formula & space group & case & functional & remark & result \\
\hline
AlAs$_{4}$In$_{3}$ & P$\bar{4}$3m & point defect Ti$_{In}$, ordered compound, μ$_{i}$ set to the pure elements & r2SCAN+rVV10 with HSE06 band edges & not checked against measurements & defect formation energy at mid-gap -0.05 eV; ground-state defect charge for E$_{F}$ − E$_{V}$ = E$_{g}$/2 1 e \\
reaction Rh(CH2CHCH2)3* + O* → Rh(CH2CHCH2)2* + CH2CHCH2O* on Rh(111) precovered with 5.7 CO per nm² & - & 1.57 nm² surface supercell & optB88-vdW//rev-vdW-DF2 & the same calculation in rev-vdW-DF2 missed its lab check on clean surfaces' barriers; the barrier may be too low, as DFT didn't follow the whole path; DFT didn't follow the whole path & E$_{act}$ vs. separately adsorbed reactants 1.51 eV; activation energy of the reverse reaction from the separately adsorbed products 2.95 eV \\
the reaction Mo((CH3)3CN)2(N(CH3)2)2* → Mo(CH3C(CH2)(CH3)N)((CH3)3CN)(N(CH3)2)2* + H* on Mo(111) & - & - & RPBE//rev-vdW-DF2 & - & E$_{a}$ from the adsorbed reactant 0.60 eV; E$_{TS}$ − E(gas-phase reactant) 0.26 eV \\
OH-terminated amorphous HfO$_{2}$ (6.7 OH nm⁻²) & - & reaction [C5H7O2]* + Hf(MeCp)2Me(OMe) → Me* + [C5H7O2]Hf(MeCp)2(OMe)* (Hf(MeCp)2Me(OMe) = methoxo(methyl)bis(methylcyclopentadienyl)hafnium) at a full inhibitor layer of acetylacetone (enol) (bound by Hacac + OH* → C5H7O2* + H2O; 3.3 per nm²), in-plane cell area 1.19 nm², pressure of the gas 10 Pa & transition-state theory on rev-vdW-DF2//r2SCAN+rVV10 & not checked against measurements; an unconfirmed saddle; one patch of a glass that a learned potential made; with estimated vibrations & k$_{B}$ T² d ln k/dT for the reaction from the adsorbed state at 250 °C 2.16 eV; base-10 logarithm of the unimolecular rate constant from the adsorbed state in s⁻¹ at 250 °C -9.9; base-10 logarithm of the per-site forward rate in s⁻¹ at 250 °C, assuming no reverse reaction -19.2 \\